Calculated properties

gallium (R-3m) by HSE12s (remark: doubtful) → mean Fermi velocity 15.11 10⁵ m/s
Al3Ga2N5 (Imm2), sheared by +6.75% between the [001] and [100] axes by r²SCAN → electron effective mass 0.26 m_e